Calculations on NiPt3Si4 (P21/m) (temperature: 1600) with PET-MAD, by classical dynamics at 300 K yield a linear thermal expansion at 300 K in dynamics under a universal potential of 10.2 10⁻⁶/K.
With HSE06, we obtain for BaCu2O2 (I41/amd) a complexity factor of the holes in HSE06 of 1.4, a hole mass in HSE06, in the lightest direction of 0.65 mₑ, a hole mass in HSE06, in the heaviest direction of 4.69 mₑ, a least vertical distance from the holes' band to the next, near its edge, in HSE06 of 0.20 eV, an assured complexity factor of the holes in HSE06 of 1.4 and an assured density-of-states mass of the holes in HSE06 of 1.96 mₑ.